Computed values

crystal; symmetry; case; method; remark; result; experiment
PdSeS(010) surface; P2_1/c; 5.7 Å thick; vdW-DF2; doubtful: it includes the strain energy of another functional's geometry; surface energy σ 0.47 J m⁻²; -
ScNbGa2; P4/mmm; -; DFT-PBE; doubtful: it includes the strain energy of another functional's geometry; E_f -0.38 eV per atom; -
arsenopyrite (iron sulfarsenide); -; (010) surface, 5.6 Å thick; DFT-PBEsol; doubtful; calculated minimum direct band gap 0.395 eV; bulk FeAsS (P21/c): band gap = 0.78 eV
IrCuAl3(11-20) surface; P3m1; 8.4 Å thick; SevenNet-l3i5 (machine-learned potential); -; surface energy σ 1.37 J m⁻²; -
GeSiN2O(010) surface; Cc; 5.6 Å thick; DFT (LDA); -; E_vac − E_CBM 4.49 eV; -
Zn2Ti3O8; R-3m; neutral Zn-on-Ti antisite (Zn_Ti), 26 atoms per supercell, pure elements as reference; SevenNet-l3i5+D3(BJ) (machine-learned potential); -; E_f 8.01 eV; -
rock salt niobium monocarbide(001) surface; Fm-3m; 9.0 Å thick; DFT-PBEsol; doubtful: it includes the strain energy of another functional's geometry; surface energy σ 1.80 J m⁻²; NbC (Fm-3m): mean surface energy = 2.35 J/m²
Ti2Pd3(001) surface; Cmcm; 4.6 Å thick; DFT-PBE; -; mean density of states in a window of roughly ±0.2 eV centred on EF 0.929 states/eV per atom; -
Si9C; R3m; neutral Si-site vacancy (V_Si) (site 3 of 9), cell size N_atoms = 40; GFN1-xTB (tight binding); -; mean density of states in a window of roughly ±0.4 eV centred on EF 0.137 states/eV per atom; -
Bi2Sb2S3Se3; Cm; neutral Se-site vacancy (V_Se) (site 2 of 3), cell size N_atoms = 30; PBE+D3(BJ); -; "average displacement of first-nearest-neighbor atoms away from the defect site -0.177 Å; max. displacement of host atoms 0.381 Å"; -
NbVO5; Cm; -; DFT-PBEsol; -; separation of the closest pair of atoms 1.590 Å; -
Ga6TeSe5; Cm; -; SevenNet-l3i5+D3(BJ) (machine-learned potential); -; lowest optical phonon frequency at Γ (imaginary shown as negative) 43.63 cm^-1; -
HZO (HfZrO4); Pc; Cu dopant on a Zr site (Cu_Zr), substituted fraction x = 1/4; MACE-MPA-0 (machine-learned potential); -; substitutional energy 10.94 eV; -
SnSi3(11-20) surface; R3m; H-passivated thin film, t = 6.0 Å; HSE06@PBE; -; IP 5.16 eV; -
InGaPAs(11-20) surface; P3m1; 8.3 Å thick; DFT-PBEsol; doubtful: it includes the strain energy of another functional's geometry; surface energy σ 0.57 J m⁻²; -
InGa3As4; P-43m; Zn substituting for Ga, 1 in 12; AM05; doubtful: it includes the strain energy of another functional's geometry; substitutional energy 0.73 eV; -
B3 zinc(II) oxide(110) surface; -; 6.5 Å thick; PBE+D4; -; IP 6.03 eV; ZnO (P63mc): ionisation energy = 7.82 eV (photothreshold)
nitratine (sodium nitrate); R-3c; Ge dopant on a N site (Ge_N), substituted fraction x = 1/6; DFT-PBEsol; -; "total spin magnetic moment of the cell 0.999 μ_B; highest spin moment of any atom 0.165 μ_B"; -
LiSrAl2InP4; P-42m; -; PBE+D3; doubtful: the cell and its end members may not have kept one structure; mixing enthalpy with respect to P-43m LiSrIn3P4 and P-43m LiSrAl3P4 -13.66 meV atom⁻¹; -
InAl2Sb3; P3m1; (11-20) surface, 4.5 Å film; DFT-PBE; -; surface energy σ 0.38 J m⁻²; -
TaW6Mo; P2/m; -; DFT-PBE; -; mean density of states in a window of roughly ±0.4 eV centred on EF 0.428 states/eV per atom; -
Hf3ZrO8; Pmm2; N substituting for O (site 2 of 6), 6.25% N; DFT-PBEsol; -; total spin magnetic moment of the cell 1 μ_B; -
MgSn3Ge2Si2N8; P1; -; DFT-PBE; -; CBM effective mass 0.69 m_0; -
CuAl; R-3m; (11-20) surface, 4.1 Å film; DFT-PBEsol; -; surface energy σ 1.48 J m⁻²; -